Computed values

We ran DFT-PBEsol on As1 Au3 Li3 P1 (No. 156) and found that its density of electronic states g(E) within roughly 0.2 eV on either side of the Fermi level is 0.121 states/eV per atom.